DFT results

Within r2SCAN+rVV10, the reaction Zr(C2H5)2* + 2 F* → Zr vacancy + ZrF2(C2H5)2(g) at a top Zr atom (originally bonded to 6 F; already out on the surface, 6.4 Å from its lattice site) on fluorinated (-111)-oriented slab of monoclinic ZrO2 with 18.0 × 10¹⁴ fluorine atoms per cm² (after surface restructuring, in a cell of 1.33 nm²) (remark: not checked against measurements; the surface has many rebuilt forms, and lower ones may exist; the surface is metastable, as it has a lower form) is found to have a ΔE_des of the etch product of 2.54 eV.